* KHO [P2_1/c, #14], (010) facet, d_slab = 7.9 Å: HSEsol E_vac − E_VBM 5.06 eV
* ScGeBiTe4 [R3m, #160], two-dimensional structure, thickness 1 layer: rev-vdW-DF2 (remark: doubtful) E_vac − E_VBM 5.90 eV
* rubidium trichlorostannate [P2_1/m, #11], (100) facet, d_slab = 16.5 Å: DFT-HSE06 E_vac − E_VBM 6.42 eV
* Zn3Sr2O5 [Immm, #71], (010) facet, d_slab = 8.4 Å: r2SCAN+D3(BJ) E_vac − E_VBM 4.51 eV
* AlSiO3, (10-10) film, about 8 Å thick (on the ordered crystal's own axes), with Te for the outermost O: optB88-vdW E_vac − E_VBM 3.65 eV
* RbBS2 [R-3c, #167], (11-20) facet, d_slab = 7.9 Å: DFT-HSE06 E_vac − E_VBM 4.45 eV
* ScSeS [C2/m, #12], (001) facet, d_slab = 20.2 Å: DFT-PBEsol E_vac − E_VBM 5.02 eV
* SnSSe, Vac_Sn^{0} defect (next to 4 S and 2 Se) in a sheet, 24-atom simulation cell: DFT-r2SCAN E_vac − E_VBM 5.95 eV
* double perovskite BiLuSr2O6, (010) facet, d_slab = 8.9 Å: HSE12s+SOC E_vac − E_VBM 6.68 eV
* InGaTe2 [I4/mcm], (101) surface, 5.2 Å film: HISS E_vac − E_VBM 5.01 eV
* MoWSSe3 [Pm, #6], two-dimensional structure, 2-layer stack: HSE06@PBE (remark: doubtful) E_vac − E_VBM 5.56 eV
* MnGe4Se5, (100)-oriented film, about 9 Å thick, with tin in place of the outermost germanium: DFT-HSE06 E_vac − E_VBM 4.14 eV
* AlRbSbH [R3m, #160], (11-20) facet, d_slab = 17.5 Å: DFT (LDA) E_vac − E_VBM 3.88 eV
* BiCuBa [P-6m2, #187], (11-20) facet, d_slab = 11.6 Å: v2-sregTM E_vac − E_VBM 3.29 eV
* Li4NaNBr2 [R-3m, #166], (11-20) facet, d_slab = 7.6 Å: DFT-r2SCAN E_vac − E_VBM 3.50 eV
* wurtzite GaP [P63mc], (11-20) surface, 3.8 Å film: HSE06@PBE E_vac − E_VBM 6.25 eV [experiment: GaP (F-43m): ionisation energy = 5.83 eV (photothreshold)]
* HgBeS2 [I-42d, #122], (110) facet, d_slab = 7.7 Å: PBEsol+D3(BJ) E_vac − E_VBM 6.13 eV
* Sn2ZrSSe5 [Cm, #8], two-dimensional structure, thickness 1 layer: HSE12s E_vac − E_VBM 6.59 eV
* SnPdAg2F8 [P-1, #2], (110) facet, d_slab = 7.5 Å: vdW-DF2 E_vac − E_VBM 7.12 eV
* SbAlTe3 [P21/m], (010) surface, 8.1 Å film: DFT-HSE06 E_vac − E_VBM 5.72 eV
* Cd3Mg2Te5 [R3m, #160], (11-20) facet, d_slab = 4.6 Å: DFT-r2SCAN E_vac − E_VBM 5.86 eV
* NiTaO4 [I41md], (110) surface, 9.3 Å film: r2SCAN+rVV10 E_vac − E_VBM 7.83 eV
* Bi5SbSe3Te6 [Cm], sheet, 2 layers: r2SCAN+D3(BJ) (remark: doubtful) E_vac − E_VBM 5.47 eV
* Cu2HfS3 [C2/m], (110) surface, 3.6 Å film: DFT-PBEsol E_vac − E_VBM 5.42 eV
* ZnAcPO [P4/nmm, #129], (100) facet, d_slab = 14.3 Å: mBEEF E_vac − E_VBM 4.05 eV
* As2S2Se, Zn_As defect (site 2 of 2) in a sheet, 1 in every 8 substituted: HISS E_vac − E_VBM 6.51 eV
* InGeI3 [Cmcm, #63], (110) facet, d_slab = 4.1 Å: DFT-r2SCAN (remark: doubtful: the cell's symmetry or starting geometry may have kept it from a lower structure) E_vac − E_VBM 5.99 eV
* HgMgSe2 [Cm, #8], (010) facet, d_slab = 10.7 Å: HSE03 E_vac − E_VBM 6.21 eV
* Mg3Hf2TiN6 [C2/m], (100) surface, 19.8 Å film: TASK E_vac − E_VBM 3.54 eV
* CaSrTe4 [P4/nbm, #125], (100) facet, d_slab = 3.4 Å: DFT (LDA) E_vac − E_VBM 4.70 eV
* strontium monoxide [P6_3/mmc, #194], (10-11) facet, d_slab = 11.9 Å: DFT-PBEsol E_vac − E_VBM 4.47 eV
* CoMnO4 [Imma, #74], (110) facet, d_slab = 4.0 Å: r2SCAN+rVV10 (remark: doubtful: the run may have ended in a false, metastable or unconverged electronic or spin state) E_vac − E_VBM 6.33 eV